First-principles data

With HSE06 on r2SCAN geometries, we obtain for a Ga atom (bonded to 5 O; 3.93 Å from the defect) at an O vacancy (charge +2; the missing O was bonded to 1 Ga and 3 Zn; nearest metals Zn at 2.1 Å, Zn at 2.6 Å, Zn at 2.7 Å, Ga at 2.9 Å and In at 3.5 Å) in am-InGaZnO4 (remark: such values missed their lab check; a learned potential made the glass) a ⁷¹Ga quadrupole coupling constant (C_Q) of -14.3 MHz.